First-principles data

Ge4S2SeTe (Cc), Bi substituting for Te, 1 in 4 by r2SCAN meta-GGA (remark: doubtful: it includes the strain energy of another functional's geometry) => energy of substitution 1.2 eV
TiFeBiSrO6 (R3, No. 146) by DD-r2SCANH (remark: not the ground state) => calculated widest gap in the density of states around EF 3.424 eV, calculated E_LUMO − E_HOMO 3.424 eV, largest local magnetic moment (spin contribution) 4.130 Bohr magnetons
Mg2Sc4Sn3Si (Amm2) by SCAN+rVV10 (remark: doubtful: it includes the strain energy of another functional's geometry) => ΔHf -0.6 eV per atom
SnZr4Se5Te5 (P3m1, No. 156), antimony substitutional on tellurium (site 5 of 5), 1/15 substitution by DFT-LDA => DOS within ~0.4 eV of EF 0.318 states/eV per atom
A15 Nb3Te, boron substitutional on tellurium, 1/8 substitution by r2SCAN meta-GGA => energy of substitution 1.6 eV
NiPd2, (001)-oriented film, around 12 Å thick, {110} surface in the parent cubic setting by mBEEF => total magnetic moment per atom 0.6 Bohr magnetons per atom
ZnNb13Ba2O18 (Fmm2, No. 42) by HSE12s => DOS within ~0.4 eV of EF 0.189 states/eV per atom
Ga3AgAs2Se2 (P-4m2, No. 115), aluminum substitutional on gallium (next to 2 As and 2 Se), 1/12 substitution by r2SCAN meta-GGA => energy of substitution -0.6 eV
SnGe3 (R-3m, No. 166), aluminum substitutional on germanium (site 3 of 3), 16.7% Al substitution by DFT-LDA => DOS within ~0.4 eV of EF 0.216 states/eV per atom
K3LaBr6 (R-3) by DSH => calculated widest gap in the density of states around EF 7.911 eV, calculated E_LUMO − E_HOMO 7.911 eV
Rh6YSi4 (P-6m2, No. 187), neutral silicon vacancy (9-fold site), pure-element reservoirs, 33-atom supercell by r2SCAN meta-GGA => energy of formation 4.5 eV
magnesium dicarbide (P4_2/mnm, No. 136), copper substitutional on magnesium, 1/16 substitution by GGA-PBEsol => energy of substitution 3.0 eV
TiNi4P2 (P42/mnm), (001) surface, 7.0 Å film by r2SCAN+rVV10 => surface formation energy 2.4 J/m²
triiron tetraoxide (I4_1/amd, No. 141), silicon substitutional on iron (4-fold site), 1/12 substitution by DFT-LDA (remark: doubtful: it includes the strain energy of another functional's geometry) => energy of substitution -4.8 eV
HfZrPt12Ag2 (I4/mmm) by r2SCAN meta-GGA (remark: doubtful: it includes the strain energy of another functional's geometry) => mixing energy relative to HfPt6Ag and ZrPt6Ag in the Cmmm structure -0.002 meV/atom
PtBa4O6 (R-3c, No. 167) by DFT-LDA => calculated widest gap in the density of states around EF 1.718 eV, calculated E_LUMO − E_HOMO 1.718 eV
AlZn (110) surface (P4/mmm, No. 123), 9.9 Å thin film by SOGGA (remark: doubtful: it includes the strain energy of another functional's geometry) => surface formation energy 1.2 J/m²
AlInCu2S2Se2 (100) surface (C2, No. 5), 11.0 Å thin film by HSE06 hybrid DFT => E_vac − E_VBM 5.5 eV
Ag2MgAsS4 (I-4, No. 82), neutral arsenic vacancy, pure-element reservoirs, 32-atom supercell by HSE06 hybrid DFT (remark: doubtful: it includes the strain energy of another functional's geometry) => energy of formation 1.4 eV
RhSbSe4 (C2/m), sheet, 1 layer by PBEsol+DMFT => max. long-lived d moment (PM state) 0.000 Bohr magnetons, max. instantaneous d moment 1.199 Bohr magnetons
Sn3Si7 (Imm2, No. 44), neutral tin vacancy (site 1 of 3), supercell size: 30 atoms by r2SCAN meta-GGA => average outward breathing displacement of the defect's nearest neighbours -0.795 Å, largest host-atom relaxation distance 2.566 Å
Ta2NbN3 (P-6), Zr substituting for Ta (3-fold site), 1 in 12 by r2SCAN meta-GGA => energy of substitution -0.8 eV
BSi2As (110) surface (I-42d, No. 122), 3.6 Å thin film by HSE06 hybrid DFT => calculated smallest direct gap 1.080 eV
Au5Ag2 (P-1), neutral Ag vacancy, 28-atom cell, Ag-rich by r2SCAN meta-GGA => energy of formation 0.8 eV